Computed values

RPBE gives GeH4/Pt(111), clean surface (coverage 0.94 per nm², reacted: split into GeH (on Pt) and 3 × H (on Pt), 3 Ge-H bonds opened) a shortest Ge-Pt bond length between adsorbate and surface of 2.41 Å.